{"formula": "freestanding (0001)-oriented film of wurtzite ZnO (P63mc, 10 cation layers thick)", "case": "2×2 slab, positive and negative faces covered with OH⁻ and H⁺, respectively, at 2 per 36 Å² each", "xc": "r2SCAN+rVV10", "remark": "not checked against measurements", "polar displacement at the film centre normalised to bulk, projected on the bulk polarisation direction [%]": 103, "size of the in-plane polar shift between the cation and anion sublattices in the middle of the film [Å]": 0.000, "polar cation shift u⊥ w.r.t. anions (film center, toward the + face) [Å]": 0.641}
{"formula": "vacuum-separated HfO2 (111) slab containing 10 cation planes and constructed from the non-centrosymmetric orthorhombic structure (space group Pca2_1)", "case": "Ps along c, 1 × (F⁻ adsorbed on the + face, F replacing O on the − face) per cell of area 45 Å²", "xc": "r2SCAN+rVV10", "remark": "not checked against measurements", "polar displacement at the film centre normalised to bulk, projected on the bulk polarisation direction [%]": 103, "size of the in-plane polar shift between the cation and anion sublattices in the middle of the film [Å]": 0.234, "polar cation shift u⊥ w.r.t. anions (film center, toward the + face) [Å]": 0.180}